Calculations on Hf3TiNi4Ga2Bi2 in C2 with DFT (r2SCAN) yield a hole eff. mass (directional harmonic avg.) of 0.620 m_e and a ΔH_mix relative to Hf2Ni2GaBi (I-42d) and Ti2Ni2GaBi (I-42d) of 5.963 meV per atom. With hybrid DFT (HSE06), we obtain for BaAu2SnSe4 in I222 a hole eff. mass (directional harmonic avg.) of 0.548 m_e. Calculations on FrSnAs in P6_3mc with DFT-PBEsol yield a hole eff. mass (directional harmonic avg.) of 0.204 m_e, a Voigt–Reuss–Hill shear modulus of 15.81 GPa, an E_VRH of 39.59 GPa, a C11 of 47.43 GPa and a C12 of 18.65 GPa. Calculations on a 2D slab of Pd2GeO6 in C2/m (1 layer) with DFT-PBEsol yield a hole eff. mass (directional harmonic avg.) of 2.732 m_e.